{"formula": "Rh2Si", "sg": "Pnma", "case": "rhodium vacancy (V_{Rh}), Wyckoff site of multiplicity 4 (.m.), energetically most favorable such form identified", "xc": "r2SCAN + dilute-defect thermodynamics with r2SCAN vibrations", "remark": "this method missed its lab check on diffusion in compounds", "log10 of the equilibrium concentration per lattice site at 400 °C (stoichiometric crystal)": -10.3, "log10 of the equilibrium concentration per lattice site at 400 °C (0.2 at.% excess Rh)": -13.0, "log10 of the equilibrium concentration per lattice site at 400 °C (0.2 at.% excess Si)": -5.1}
{"formula": "RhSi", "sg": "Pnma", "case": "rhodium vacancy (V_{Rh})", "xc": "PBEsol + dilute-defect thermodynamics with r2SCAN vibrations", "remark": "the same calculation in r2SCAN missed its lab check on diffusion in compounds", "log10 of the equilibrium concentration per lattice site at 400 °C (stoichiometric crystal)": -16.0, "log10 of the equilibrium concentration per lattice site at 400 °C (0.2 at.% excess Rh)": -25.1, "log10 of the equilibrium concentration per lattice site at 400 °C (0.2 at.% excess Si)": -7.1}
{"formula": "Si2Ta", "sg": "P6222", "case": "tantalum self-interstitial (Ta_{i}), Ta-Si dumbbell on the Si site, approximately along ⟨1-22⟩", "xc": "RPBE + dilute-defect thermodynamics with r2SCAN vibrations", "remark": "not checked against measurements", "log10 of the equilibrium concentration per lattice site at 400 °C (stoichiometric crystal)": -46.3, "log10 of the equilibrium concentration per lattice site at 400 °C (0.2 at.% excess Si)": -56.9, "log10 of the equilibrium concentration per lattice site at 400 °C (0.2 at.% excess Ta)": -33.8}
{"formula": "RuSi", "sg": "Pm-3m", "case": "silicon self-interstitial (Si_{i}), most stable open-site configuration found, dumbbells excluded", "xc": "RPBE + dilute-defect thermodynamics with r2SCAN vibrations", "remark": "not checked against measurements", "log10 of the equilibrium concentration per lattice site at 400 °C (stoichiometric crystal)": -38.1, "log10 of the equilibrium concentration per lattice site at 400 °C (0.2 at.% excess Ru)": -40.0, "log10 of the equilibrium concentration per lattice site at 400 °C (0.2 at.% excess Si)": -36.2}
{"formula": "SiZr2", "sg": "I4/mcm", "case": "silicon-on-zirconium antisite defect (Si_{Zr})", "xc": "PBEsol + dilute-defect thermodynamics with r2SCAN vibrations", "remark": "not checked against measurements", "log10 of the equilibrium concentration per lattice site at 400 °C (stoichiometric crystal)": -17.6, "log10 of the equilibrium concentration per lattice site at 400 °C (0.2 at.% excess Si)": -2.7, "log10 of the equilibrium concentration per lattice site at 400 °C (0.2 at.% excess Zr)": -35.2}
{"formula": "LuSi", "sg": "Cmcm", "case": "silicon self-interstitial (Si_{i}), most stable open-site configuration found, dumbbells excluded", "xc": "r2SCAN + dilute-defect thermodynamics with r2SCAN vibrations", "remark": "not checked against measurements", "log10 of the equilibrium concentration per lattice site at 400 °C (stoichiometric crystal)": -24.7, "log10 of the equilibrium concentration per lattice site at 400 °C (0.2 at.% excess Lu)": -37.4, "log10 of the equilibrium concentration per lattice site at 400 °C (0.2 at.% excess Si)": -16.1}
{"formula": "Al2Sc", "sg": "Fd-3m", "case": "interstitial Al, Al-Al dumbbell on Al's site, oriented about ⟨01-1⟩", "xc": "RPBE + dilute-defect thermodynamics with r2SCAN vibrations", "remark": "not checked against measurements", "log10 of the equilibrium concentration per lattice site at 400 °C (stoichiometric crystal)": -24.4, "log10 of the equilibrium concentration per lattice site at 400 °C (0.2 at.% excess Al)": -22.2, "log10 of the equilibrium concentration per lattice site at 400 °C (0.2 at.% excess Sc)": -26.6}
{"formula": "AlPt", "sg": "P213", "case": "aluminum self-interstitial (Al_{i}), most stable open-site configuration found, dumbbells excluded", "xc": "r2SCAN + dilute-defect thermodynamics with r2SCAN vibrations", "remark": "not checked against measurements", "log10 of the equilibrium concentration per lattice site at 400 °C (stoichiometric crystal)": -35.4, "log10 of the equilibrium concentration per lattice site at 400 °C (0.2 at.% excess Al)": -28.7, "log10 of the equilibrium concentration per lattice site at 400 °C (0.2 at.% excess Pt)": -39.7}
{"formula": "Mo5Si3", "sg": "I4/mcm", "case": "silicon self-interstitial (Si_{i}), Si-Si dumbbell on the Si site, approximately along ⟨001⟩", "xc": "PBEsol + dilute-defect thermodynamics with r2SCAN vibrations", "remark": "not checked against measurements", "log10 of the equilibrium concentration per lattice site at 400 °C (stoichiometric crystal)": -32.5, "log10 of the equilibrium concentration per lattice site at 400 °C (0.2 at.% excess Mo)": -36.4, "log10 of the equilibrium concentration per lattice site at 400 °C (0.2 at.% excess Si)": -28.5}
{"formula": "Si2Zr", "sg": "Cmcm", "case": "zirconium-on-silicon antisite defect (Zr_{Si}), lowest among the forms found for sites of Wyckoff multiplicity 4 and point symmetry m2m", "xc": "PBEsol + dilute-defect thermodynamics with r2SCAN vibrations", "remark": "not checked against measurements", "log10 of the equilibrium concentration per lattice site at 400 °C (stoichiometric crystal)": -27.5, "log10 of the equilibrium concentration per lattice site at 400 °C (0.2 at.% excess Si)": -37.0, "log10 of the equilibrium concentration per lattice site at 400 °C (0.2 at.% excess Zr)": -6.6}
{"formula": "AlSc", "sg": "Pm-3m", "case": "aluminum-on-scandium antisite defect (Al_{Sc})", "xc": "RPBE + dilute-defect thermodynamics with r2SCAN vibrations", "remark": "not checked against measurements", "log10 of the equilibrium concentration per lattice site at 400 °C (stoichiometric crystal)": -5.6, "log10 of the equilibrium concentration per lattice site at 400 °C (0.2 at.% excess Al)": -2.7, "log10 of the equilibrium concentration per lattice site at 400 °C (0.2 at.% excess Sc)": -8.2}
{"formula": "Al3Zr", "sg": "I4/mmm", "case": "Al vacancy, site of multiplicity 4 and symmetry mmm., D023 structure", "xc": "RPBE + dilute-defect thermodynamics with r2SCAN vibrations", "remark": "the same calculation in r2SCAN missed its lab check on diffusion in compounds", "log10 of the equilibrium concentration per lattice site at 400 °C (stoichiometric crystal)": -11.6, "log10 of the equilibrium concentration per lattice site at 400 °C (0.2 at.% excess Al)": -14.0, "log10 of the equilibrium concentration per lattice site at 400 °C (0.2 at.% excess Zr)": -9.7}
{"formula": "Al3Pd2", "sg": "P-3m1", "case": "palladium-on-aluminum antisite defect (Pd_{Al}), site symmetry -3m., multiplicity 1", "xc": "PBEsol + dilute-defect thermodynamics with r2SCAN vibrations", "remark": "not checked against measurements", "log10 of the equilibrium concentration per lattice site at 400 °C (stoichiometric crystal)": -20.2, "log10 of the equilibrium concentration per lattice site at 400 °C (0.2 at.% excess Al)": -21.2, "log10 of the equilibrium concentration per lattice site at 400 °C (0.2 at.% excess Pd)": -19.3}
{"formula": "Mo", "sg": "Im-3m", "case": "vacancy (V_{Mo})", "xc": "RPBE + dilute-defect thermodynamics with r2SCAN vibrations", "remark": "the same calculation in r2SCAN missed its lab check on diffusion in compounds, but not in pure metals", "log10 of the equilibrium concentration per lattice site at 400 °C": -20.6}
{"formula": "Pt2Si", "sg": "I4/mmm", "case": "platinum self-interstitial (Pt_{i}), most stable open-site configuration found, dumbbells excluded", "xc": "PBEsol + dilute-defect thermodynamics with r2SCAN vibrations", "remark": "not checked against measurements", "log10 of the equilibrium concentration per lattice site at 400 °C (stoichiometric crystal)": -15.9, "log10 of the equilibrium concentration per lattice site at 400 °C (0.2 at.% excess Pt)": -12.0, "log10 of the equilibrium concentration per lattice site at 400 °C (0.2 at.% excess Si)": -21.6}
{"formula": "Ti5Si3", "sg": "P63/mcm", "case": "Ti vacancy, site of multiplicity 6 and symmetry m2m", "xc": "RPBE + dilute-defect thermodynamics with r2SCAN vibrations", "remark": "the same calculation in r2SCAN missed its lab check on diffusion in compounds", "log10 of the equilibrium concentration per lattice site at 400 °C (stoichiometric crystal)": -23.1, "log10 of the equilibrium concentration per lattice site at 400 °C (0.2 at.% excess Si)": -18.2, "log10 of the equilibrium concentration per lattice site at 400 °C (0.2 at.% excess Ti)": -26.2}
{"formula": "Al2Au", "sg": "Fm-3m", "case": "gold-on-aluminum antisite defect (Au_{Al})", "xc": "r2SCAN + dilute-defect thermodynamics with r2SCAN vibrations", "remark": "not checked against measurements", "log10 of the equilibrium concentration per lattice site at 400 °C (stoichiometric crystal)": -10.1, "log10 of the equilibrium concentration per lattice site at 400 °C (0.2 at.% excess Al)": -17.5, "log10 of the equilibrium concentration per lattice site at 400 °C (0.2 at.% excess Au)": -2.7}
{"formula": "HfSi2", "sg": "Cmcm", "case": "hafnium-on-silicon antisite defect (Hf_{Si}), lowest among the forms found for sites of Wyckoff multiplicity 4 and point symmetry m2m", "xc": "r2SCAN + dilute-defect thermodynamics with r2SCAN vibrations", "remark": "not checked against measurements", "log10 of the equilibrium concentration per lattice site at 400 °C (stoichiometric crystal)": -23.8, "log10 of the equilibrium concentration per lattice site at 400 °C (0.2 at.% excess Hf)": -14.9, "log10 of the equilibrium concentration per lattice site at 400 °C (0.2 at.% excess Si)": -28.3}
{"formula": "Al3Ta", "sg": "I4/mmm", "case": "aluminum vacancy (V_{Al}), D0_22 structure, Wyckoff multiplicity 4, site symmetry -4m2", "xc": "RPBE + dilute-defect thermodynamics with r2SCAN vibrations", "remark": "the same calculation in r2SCAN missed its lab check on diffusion in compounds", "log10 of the equilibrium concentration per lattice site at 400 °C (stoichiometric crystal)": -13.4, "log10 of the equilibrium concentration per lattice site at 400 °C (0.2 at.% excess Al)": -15.2, "log10 of the equilibrium concentration per lattice site at 400 °C (0.2 at.% excess Ta)": -12.0}
{"formula": "Al3Pt2", "sg": "P-3m1", "case": "aluminum self-interstitial (Al_{i}), most stable open-site configuration found, dumbbells excluded", "xc": "PBEsol + dilute-defect thermodynamics with r2SCAN vibrations", "remark": "not checked against measurements", "log10 of the equilibrium concentration per lattice site at 400 °C (stoichiometric crystal)": -8.6, "log10 of the equilibrium concentration per lattice site at 400 °C (0.2 at.% excess Al)": -4.8, "log10 of the equilibrium concentration per lattice site at 400 °C (0.2 at.% excess Pt)": -12.8}
{"formula": "AlNi", "sg": "Pm-3m", "case": "aluminum self-interstitial (Al_{i}), near-⟨01-1⟩ Al-Al split interstitial on the Al site", "xc": "r2SCAN + dilute-defect thermodynamics with r2SCAN vibrations", "remark": "not checked against measurements", "log10 of the equilibrium concentration per lattice site at 400 °C (stoichiometric crystal)": -39.4, "log10 of the equilibrium concentration per lattice site at 400 °C (0.2 at.% excess Al)": -36.4, "log10 of the equilibrium concentration per lattice site at 400 °C (0.2 at.% excess Ni)": -40.9}
{"formula": "AlMo3", "sg": "Pm-3n", "case": "aluminum-on-molybdenum antisite defect (Al_{Mo})", "xc": "RPBE + dilute-defect thermodynamics with r2SCAN vibrations", "remark": "not checked against measurements", "log10 of the equilibrium concentration per lattice site at 400 °C (stoichiometric crystal)": -8.4, "log10 of the equilibrium concentration per lattice site at 400 °C (0.2 at.% excess Al)": -2.7, "log10 of the equilibrium concentration per lattice site at 400 °C (0.2 at.% excess Mo)": -14.2}
{"formula": "Al3Os2", "sg": "I4/mmm", "case": "aluminum vacancy (V_{Al}), Wyckoff multiplicity 4, site symmetry 4mm", "xc": "r2SCAN + dilute-defect thermodynamics with r2SCAN vibrations", "remark": "this method missed its lab check on diffusion in compounds; uses lower magnetic states in which it wasn't relaxed", "log10 of the equilibrium concentration per lattice site at 400 °C (stoichiometric crystal)": -18.2, "log10 of the equilibrium concentration per lattice site at 400 °C (0.2 at.% excess Al)": -21.5, "log10 of the equilibrium concentration per lattice site at 400 °C (0.2 at.% excess Os)": -15.0}
{"formula": "CaSi", "sg": "Cmcm", "case": "Si vacancy", "xc": "r2SCAN + dilute-defect thermodynamics with r2SCAN vibrations", "remark": "this method missed its lab check on diffusion in compounds; uses lower magnetic states in which it wasn't relaxed", "log10 of the equilibrium concentration per lattice site at 400 °C (stoichiometric crystal)": -10.0, "log10 of the equilibrium concentration per lattice site at 400 °C (0.2 at.% excess Ca)": -2.4, "log10 of the equilibrium concentration per lattice site at 400 °C (0.2 at.% excess Si)": -16.5}